DFT results

magnesium boronitride (Mg3BN3) [P4/mmm], relaxed from Pmmm by r²SCAN => crystallographic density Dx 2.798 g/cc, mean nearest-neighbor separation 1.751 Å, length of lattice vector a 3.085 Å, cell length c 7.842 Å, minimum distance from Mg to any other atom 2.017 Å; vs measured: Mg3BN3 (tetragonal, high-pressure phase): density 2.8 g/cm³ (calculated from lattice parameters)
Al8Rh3Ni [Pm-3m] by r²SCAN => crystallographic density Dx 5.005 g/cc, mean nearest-neighbor separation 2.475 Å, length of lattice vector a 5.784 Å, average distance from the Rh site to its 8 nearest neighbors 2.520 Å